Calculated properties

When GST124 (space group R-3m) (+1% [1-100] uniaxial strain) is calculated with LDA, the E_strain is 0.321 meV/atom and the uniaxial stress (+ tensile, − compressive) is 0.326 GPa.
When LiSr3IrO6 (space group R-3c) (+1% biaxial strain in the (0001) plane, other dimensions held) is calculated with CHGNet 0.3.0 (machine-learned potential), the E_strain is 1.618 meV/atom and the half-trace of the in-plane stress tensor (compression negative) is 1.842 GPa.
When Mg3CdZn2O6 (space group Cm) ((001) plane strained biaxially by +1%) is calculated with SevenNet-0 (machine-learned potential), the E_strain is 1.168 meV/atom and the half-trace of the in-plane stress tensor (compression negative) is 1.447 GPa.
When ordered Zr0.5Ti0.5Si2 (space group Pmmn) ((010) plane strained biaxially by +1%) is calculated with SevenNet-0 (machine-learned potential), the E_strain is 1.404 meV/atom and the half-trace of the in-plane stress tensor (compression negative) is 1.453 GPa.